DFT results

DFT (r2SCAN) run on Cu substituting for Al at the coincidence interface of NiAl(110) with Si-terminated 3C-SiC(111), most stable site, one solute atom per 1.16 nm², matched at 10:14 surface cells, rotated by 10.9°, SiC strained by 1.4% and -0.6% (remark: an idealized interface, with no sites tried inside the SiC) finished: closest Cu-Si separation at the solute atom = 2.46 Å, closest Cu-Ni separation at the solute atom = 2.50 Å, closest Cu-Al separation at the solute atom = 2.60 Å, closest Cu-C separation at the solute atom = 3.13 Å, Bader charge of the copper solute = -0.25 e, m_Hirshfeld of the Cu solute = 0.00 μB